## magnesium platinum silicide MgPtSi (space group Pnma, No. 62), Sn_{Si}, 1/16 substitution
HSE results
density of states within about 0.4 eV of the Fermi level: 0.235 states/eV per atom

## T′-La2CuO4 (space group I4/mmm), Br substituting for O (4-fold site), 12.5% Br
r²SCAN results
density of states within about 0.4 eV of the Fermi level: 0.235 states/eV per atom

## Zr2TaRh intermetallic (space group P4/mmm, No. 123)
GGA-PBEsol results
density of states within about 0.4 eV of the Fermi level: 0.911 states/eV per atom

## NbMo3 intermetallic (space group P4/mmm, No. 123)
r²SCAN results
density of states within about 0.4 eV of the Fermi level: 0.506 states/eV per atom

## TiSbSe (space group Immm, No. 71)
WC results
density of states within about 0.4 eV of the Fermi level: 0.363 states/eV per atom

## Hf4C2AsS (space group P-6m2, No. 187), Sb_{As}, 1/4 substitution
r²SCAN results
density of states within about 0.4 eV of the Fermi level: 0.312 states/eV per atom

## Mg5PdZn2 intermetallic (space group Fmmm, No. 69), Ag_{Pd}, 1/8 substitution
GGA-PBEsol results
density of states within about 0.4 eV of the Fermi level: 0.323 states/eV per atom

## beta-Mn-type Mo3Al2C, Ge_{C}, 1/4 substitution
GGA-PBEsol results
density of states within about 0.4 eV of the Fermi level: 0.625 states/eV per atom

## TaW2S4Se2, Sb_{Ta} in a sheet, 1/5 substitution
optB86b-vdW results
density of states within about 0.4 eV of the Fermi level: 0.263 states/eV per atom

## Si4C3Ge (space group Pm, No. 6)
SCAN results
density of states within about 0.4 eV of the Fermi level: 0.085 states/eV per atom

## CaPt3B (space group P4mm), O substituting for B, 1 in 8
HSE results
density of states within about 0.4 eV of the Fermi level: 0.256 states/eV per atom

## NiAuIn4 intermetallic (space group P4/mmm, No. 123), neutral H_{i}, 24-atom simulation cell
HSE results
density of states within about 0.4 eV of the Fermi level: 0.297 states/eV per atom

## calcium copper zinc germanide Ca2Cu3ZnGe4 (space group P-4m2, No. 115)
r²SCAN+SOC results
density of states within about 0.4 eV of the Fermi level: 0.308 states/eV per atom

## Ti5MoZn4 (space group P4/mmm), neutral Mo-on-Ti antisite (site 3 of 3), 40-atom cell
HSE results
density of states within about 0.4 eV of the Fermi level: 0.495 states/eV per atom

## Cs2NbClI5 (space group I4mm, No. 107), K_{Cs}, 12.5% K doping
GGA-PBEsol results
density of states within about 0.4 eV of the Fermi level: 0.744 states/eV per atom

## Zr2RuGa3 intermetallic (space group P63/mmc, No. 194), neutral V_{Zr}, 36-atom simulation cell
GGA-PBEsol results
density of states within about 0.4 eV of the Fermi level: 0.633 states/eV per atom

## MoVS3Se (space group Pmm2, No. 25), neutral Se_{S} (site 3 of 3), 24-atom simulation cell
HSE12 results
remark: doubtful: the cells may be in different spin or electronic states, so their differences needn't come from the stated change
density of states within about 0.4 eV of the Fermi level: 0.242 states/eV per atom

## palladium platinum telluride PdPt7Te12 (space group Pm, No. 6)
r²SCAN results
density of states within about 0.4 eV of the Fermi level: 0.311 states/eV per atom

## Ir2Cu3Al3 intermetallic (space group P3m1, No. 156), neutral V_{Ir} (next to 4 Al and 7 Cu), 32-atom simulation cell
GGA-PBEsol results
density of states within about 0.4 eV of the Fermi level: 0.396 states/eV per atom

## Sc2Pd2Ga intermetallic (space group Immm, No. 71), neutral Ga_{i}, 30-atom simulation cell
r²SCAN results
density of states within about 0.4 eV of the Fermi level: 0.596 states/eV per atom

## E-phase TiNiSi, neutral V_{Ti}, 24-atom simulation cell
GGA-PBEsol results
density of states within about 0.4 eV of the Fermi level: 0.686 states/eV per atom

## RuPtZnAl intermetallic (space group F-43m, No. 216), neutral V_{Al}, 32-atom simulation cell
HSE results
density of states within about 0.4 eV of the Fermi level: 0.311 states/eV per atom

## Ti4N2PSb (space group P-6m2, No. 187), neutral V_{Sb}, 32-atom simulation cell
optB88-vdW results
density of states within about 0.4 eV of the Fermi level: 0.567 states/eV per atom

## Ti4Si3Ge (space group P2/m, No. 10)
HSE results
density of states within about 0.4 eV of the Fermi level: 0.402 states/eV per atom
shear modulus (Hill average): 60.75 GPa
Young's modulus (Hill average): 159.3 GPa
Poisson's ratio (Hill average): 0.311